{"compound": "monoclinic AlNaSiO4", "space_group": "#7", "system": "spin polarisation off", "method": "r2SCAN+rVV10", "calculated density [g/cm^3]": 2.28, "atomisation energy per atom [eV/atom]": 5.98, "measured": "AlNaSiO4 (nepheline, P63): density = 2.6 g/cm³ (specific gravity of mineral)"}
{"compound": "TaRhGe", "space_group": "Pnma", "system": "element: Ge", "method": "r2SCAN, harmonic", "RMS displacement of Ge along one axis at 298 K (r2SCAN) [Å]": 0.063}